Calculated properties

tin disulfide (SnS₂) (space group No. 227)
functional: AMSET without the carriers' screening of phonons (r2SCAN's bands fitted to HSE06's, with spin-orbit coupling)
relative contribution of polar optical phonons to electron scattering in the pure crystal at 600 K: 99 %
thermoelectric power factor (PF) anisotropy ratio, best/worst axis, with electron doping optimised for the best axis (AMSET, T = 600 K): 1.0
peak n-type thermoelectric power factor S²σ at 600 K along the most favorable axis, from AMSET: 11.4 μW/(cm K²)
electrical conductivity at an electron concentration of 10¹⁹ cm⁻³ and 600 K (AMSET): 27 S/cm
AMSET carrier mobility at an n-type doping level of 10¹⁹ cm⁻³ and T = 600 K: 17 cm² V⁻¹ s⁻¹

Ti₂Zn₃Al₃ (space group No. 47)
functional: r2SCAN with the coupling to phonons
r2SCAN electronic specific heat coefficient γ, including any spin-orbit correction: 7.95 mJ/(mol K²)

Al₂TcCl₆ (space group No. 225)
functional: r2SCAN
magnetic moment: 0.00 μB per atom

Ni2Si (space group P-62m)
functional: r2SCAN
shear modulus: 78 GPa
Young's modulus of elasticity: 210 GPa
experiment: Ni2Si (Pnma): Young's modulus = 160.88 GPa

ScNbNi₂Sn₂ (space group No. 160)
functional: r2SCAN
V/N: 18.2 A^3/atom

HfZr₂N₄ (space group No. 62)
functional: r2SCAN
bulk modulus: 212 GPa

L12 NiPt₃ (space group No. 221)
functional: r2SCAN
highest magnetic moment on any atom: 1.09 Bohr magnetons
magnetisation μ_0M: 0.00 T
unsigned degree of spin polarisation at E_F: 0.00 %
energy of the lowest non-ferromagnetic order relative to the ferromagnetic state: -23 meV per magnetic atom

Nb₅Si₂As (space group No. 140)
functional: r2SCAN
V/N: 16.2 A^3/atom

Li₂Ni₅Si (space group No. 55)
functional: r2SCAN
resistivity ρ at 300 K: 21.8 μΩ·cm

PaPt3 (space group P63/mmc), (10-12) surface
functional: r2SCAN
work function: 4.60 eV

monoclinic Nb6C5 (space group C2/m)
functional: r2SCAN
shear modulus: 168 GPa
Young's modulus of elasticity: 412 GPa

Sc4O4SeS2 (space group Pc)
functional: r2SCAN
lattice thermal conductivity along the a axis at 300 K from the Boltzmann transport equation with r2SCAN: 2.08 W/(m·K)
phonon thermal conductivity along b at 300 K from r²SCAN Boltzmann transport calculations: 7.23 W/(m·K)
lattice thermal conductivity along [001] at 300 K obtained by solving the BTE with r2SCAN force constants: 4.39 W/(m·K)
κ-weighted median phonon MFP (r2SCAN, BTE, 300 K): 11.1 nm
isotopically pure average lattice thermal conductivity at 300 K (r2SCAN, BTE): 4.52 W/(m·K)
four-phonon scattering fraction for heat-carrying modes at 300 K from the Boltzmann transport equation with r2SCAN: 6.9 %